Simulation summary

cubic Ba4As2Se (Fd-3m) by r2SCAN+rVV10 -> bulk modulus B0 28 GPa
CoZr6Br15 (Im-3m) by r2SCAN+rVV10 -> bulk modulus B0 33 GPa
tetragonal Ba4SbAsO (I4mm) by r2SCAN+rVV10 -> bulk modulus B0 39 GPa
Sc2SbTe (P63/mmc) by r2SCAN+rVV10 -> bulk modulus B0 72 GPa
TiTaWRh (P4mm) by r2SCAN -> bulk modulus B0 227 GPa
tetragonal ZnPt5Rh4 (P4/mmm) by r2SCAN -> bulk modulus B0 250 GPa
Ca2Ir2GaSn3 (Cm) by r2SCAN -> bulk modulus B0 81 GPa
monoclinic Bi2SnLa4Se (P2/m) by r2SCAN+rVV10 -> bulk modulus B0 55 GPa